Calculations on Li4Mg3Hg2 (C2/m) with r²SCAN yield an E_form of -0.24 eV/atom. Calculations on SmLiS₂ (R-3m) with HSE06 (remark: 4f levels left out) yield a theoretical band gap E_g of 2.62 eV. With r2SCAN+rVV10, we obtain for PdK₂Br₂F₂ (Pmm2) a ρ_calc of 3.77 g/cm3, a signed distance to the hull of all other phases (positive above) of 36 meV/atom and an atomization energy per atom of 3.41 eV/atom. With r²SCAN, we obtain for Zr₃NiS₆ (R-3) an E_form of -1.57 eV/atom. Calculations on YErN₂ (R-3m) with HSE06 (remark: 4f levels left out) yield a theoretical band gap E_g of 1.00 eV. Calculations on Al₄Cu₃YO₁₂ (Ia-3) with r²SCAN yield a mean atomic volume of 10.7 Å³/atom. With r²SCAN, we obtain for Si₂O₃F₂ (Fdd2) a mean atomic volume of 15.0 Å³/atom. Calculations on CsRb2KCl4 (I4/mmm) with r2SCAN+rVV10 yield a ρ_calc of 3.35 g/cm3, a signed distance to the hull of all other phases (positive above) of 30 meV/atom and an atomization energy per atom of 3.34 eV/atom. With r2SCAN+rVV10, we obtain for U₃Sb₂As₃ (I4/mmm) a maximum atomic magnetic moment μ_max of 2.24 μB and an absolute spin polarisation at the Fermi level of 55 %. Calculations on LuCuCl4 (I41/a) with r2SCAN+rVV10 yield an E_form of -1.91 eV/atom. With r²SCAN, we obtain for Cu₂IO₆ (P4₂/mnm) a maximum atomic magnetic moment μ_max of 0.84 μB, a saturation magnetization of 0.00 T, an absolute spin polarisation at the Fermi level of 0.0 % and a min(E_non-FM) − E_FM of -14 meV per magnetic atom. Calculations on SrK₂P₄O₁₂ (I-4) with PBE yield an E_form of -2.39 eV/atom. With r2SCAN+rVV10, we obtain for Re3O5Cl8 (C2) an E_form of -1.21 eV/atom. With r2SCAN+rVV10, we obtain for SrAg2Ta2O7 (I4/mmm) a net magnetization of 0.00 Bohr magnetons per atom. With r²SCAN, we obtain for Na2CoO2 (Pnma) a net magnetization of 0.00 Bohr magnetons per atom. Calculations on Cu₃Ba₂O₄Br₂ (C2/m) with r2SCAN+rVV10 yield a theoretical E_g (direct) of 1.18 eV. Calculations on CaAl2P2 (P63/mmc) with r²SCAN yield an E_form of -0.89 eV/atom. With r²SCAN, we obtain for Co₂Na₅S₄Br (I4mm) a maximum atomic magnetic moment μ_max of 2.27 μB, a saturation magnetization of 0.00 T and a min(E_non-FM) − E_FM of -135 meV per magnetic atom. Calculations on Li4CrMn2P3 (P4/nmm) with r²SCAN yield an E_form of -0.65 eV/atom. With r2SCAN with independent particles and HSE06's gap, where absorption reaches 1 per μm, we obtain for SnP₇ (R-3) (gap: HSE06, wavelength: 589, thickness: 500) a threshold energy hν for an absorption coefficient of 1 per micron of 2.33 eV. With r²SCAN, we obtain for Cr₄ZrAs₂ (P4₂/mnm) a mean atomic volume of 15.8 Å³/atom. With PBE, we obtain for CrPtCs₄Se₄ (P2₁) a mean atomic volume of 34.9 Å³/atom. With r²SCAN, we obtain for Rh₇MgH₂ (Fm-3m) a net magnetization of 0.00 Bohr magnetons per atom. Calculations on SnZr₂SrS₆ (Pmc2₁) with G₀W₀@r2SCAN yield a minimum direct band gap E_g (G0W0 on r2SCAN) of 1.74 eV and a lowest direct bandgap relative to the fundamental bandgap (one-shot GW from r2SCAN) of 0.00 eV. Calculations on Th₇B₂C₃ (Pm) with r²SCAN yield a mean atomic volume of 21.8 Å³/atom. Calculations on MnBr₂·2H₂O (C2/m) with r2SCAN+rVV10 yield a mean atomic volume of 14.2 Å³/atom. Calculations on RuK₂SbO₆ (P23) with r²SCAN yield a theoretical E_g (direct) of 1.18 eV. Calculations on Co₂Ba₂O₅ (C2) with r2SCAN+U yield a ρ_calc of 5.55 g/cm3 and a signed distance to the hull of all other phases (positive above) of 10 meV/atom. Calculations on TiOF2 (P6mm) with r2SCAN+U yield a theoretical E_g (direct) of 4.01 eV. Calculations on KBiFe2O5 (P2/c) (double counting: following, kelvin: 600) with PBEsol+DMFT at 600 K, paramagnetic yield a DMFT spectral gap in the paramagnetic state of 3.4 eV, a max. long-lived local moment m_z (DMFT, PM phase) of 4.7 μB and a largest equal-time local moment ⟨m_z²⟩^(1/2) from dynamical mean-field theory (DMFT) of 4.69 μB. Experiment gives KBiFe2O5 (orthorhombic, brownmillerite family, Pna21) a band gap of 1.59 eV (direct). Calculations on Li2TiN2 (P-3m1) with r²SCAN yield a shear modulus of 126.9 GPa and a Young's modulus of elasticity of 290 GPa. Calculations on Na2LiScO2(N3)2 (C2/m) (compare: mixture) with RPBE yield a volume V from the Hammer–Hansen–Nørskov functional (RPBE) of 12.67 Å³/atom and a formation energy computed using the RPBE functional of -0.843 eV/atom.